| Formula | Space group | System | Method | Remark | Formation energy [eV] |
|---|---|---|---|---|---|
| orthorhombic ordered Ga0.75Al0.25P0.5As0.5 | Fmm2 | neutral vacant arsenic site, 32-atom supercell, referenced to the pure elements | PET-OMat-S (machine-learned potential) | - | 3.1 |
| monoclinic Cd2 S2 Se1 Zn1 | Cm | neutral vacant sulfur site (next to 4 Cd), 24-atom supercell, referenced to the pure elements | PET-OMAD-S+D3(BJ) (machine-learned potential) | - | 2.4 |
| orthorhombic H2 I1 Li1 Se1 | Pmma | neutral vacant iodine site, 40-atom supercell, referenced to the pure elements | MACE-MPA-0 (machine-learned potential) | - | 1.6 |
| tetragonal Au2 Si2 Tb1 | I4/mmm | neutral vacant silicon site, 25-atom supercell, referenced to the pure elements | SevenNet-0 (machine-learned potential) | - | 0.4 |
| In2Ga3AlAs6 | P2 | neutral In vacancy, 24-atom cell, from the pure elements | PET-OMat-S (machine-learned potential) | - | 3.0 |
| monoclinic C1 Ge3 Si4 | C2 | neutral interstitial copper, 64-atom supercell, referenced to the pure elements | LDA | doubtful: it includes the strain energy of another functional's geometry | 1.3 |
| rhombohedral Ag4 Al1 Mg3 | R-3m | neutral vacant silver site (14-fold site), 32-atom supercell, referenced to the pure elements | PBEsol | - | 0.9 |
| Zn7S4Te3 | R3m | neutral S vacancy (site 2 of 4), 42-atom cell, from the pure elements | r²SCAN+rVV10 | - | 4.3 |
| Ge3Si3N8 | Cc | neutral N vacancy (site 6 of 8), 28-atom cell, from the pure elements | LAK | doubtful: it includes the strain energy of another functional's geometry | 4.8 |
| tetragonal Ru1 Sc4 Zn1 | P4/mmm | neutral antisite zinc on the ruthenium sublattice, 24-atom supercell, referenced to the pure elements | MS1 | doubtful: it includes the strain energy of another functional's geometry | 0.7 |
| trigonal Cs2 O6 Pd1 Te1 | P-3m1 | neutral interstitial krypton, 30-atom supercell, referenced to the pure elements | HSE06 | doubtful: it includes the strain energy of another functional's geometry | 2.3 |
| SrSi2-type barium disilicide | - | neutral barium self-interstitial, supercell of 24 atoms, under silicon-rich conditions | LAK | doubtful: it includes the strain energy of another functional's geometry | 5.3 |
| cubic ordered Ba0.125Sr0.875TiO3 | Pm-3m | neutral vacant strontium site (site 3 of 3), 40-atom supercell, referenced to the pure elements | SevenNet-l3i5 (machine-learned potential) | - | 8.2 |
| trigonal C1 Ga4 N3 Zr8 | P-3m1 | neutral carbon self-interstitial, 48-atom supercell, referenced to the pure elements | HSE06 | doubtful: it includes the strain energy of another functional's geometry | 2.2 |
| Y2Ir5P2 | P4/mmm | neutral P interstitial, 36-atom cell, from the pure elements | PBEsol | - | 3.3 |
| trigonal Ag1 Mn1 Se2 | P-3m1 | neutral vacant selenium site, 36-atom supercell, referenced to the pure elements | PBEsol | - | 1.1 |
| trigonal Hf6 O1 | P-31m | neutral vacant oxygen site, supercell of 28 atoms, under hafnium-rich conditions | r2SCAN | - | 0.1 |
| triclinic Cs1 H1 P1 | P1 | neutral vacant hydrogen site (3-fold site), 36-atom supercell, referenced to the pure elements | vdW-DF2 | doubtful: it includes the strain energy of another functional's geometry | 0.5 |
| Cu2GeTe3 | P1 | neutral Te-on-Ge antisite (site 1 of 4), 24-atom cell, from the pure elements | HSE06 | doubtful: it includes the strain energy of another functional's geometry | 1.4 |
| monoclinic Ge4 Ir1 Pt3 | Pm | neutral vacant germanium site (next to 1 Ir and 5 Pt), 32-atom supercell, referenced to the pure elements | PBEsol | - | 2.1 |
| monoclinic C1 Ge5 Sn2 | Pm | neutral tin self-interstitial, 32-atom supercell, referenced to the pure elements | HSE06 | doubtful: it includes the strain energy of another functional's geometry | 2.7 |
| tetragonal Al1 Mo1 N2 Ta2 | P4/nmm | neutral vacant nitrogen site (next to 1 Al and 5 Ta), 48-atom supercell, referenced to the pure elements | PET-OMat-S (machine-learned potential) | - | 1.9 |
| CaPt4Au8 | C2/m | neutral Au-on-Pt antisite, 26-atom cell, from the pure elements | r²SCAN+SOC | doubtful: it includes the strain energy of another functional's geometry | 0.1 |
| Mo2 Se6 W1 | - | neutral vacant molybdenum site (site 1 of 2) in a sheet, 27-atom supercell, referenced to the pure elements | PET-OMat-S (machine-learned potential) | - | 4.7 |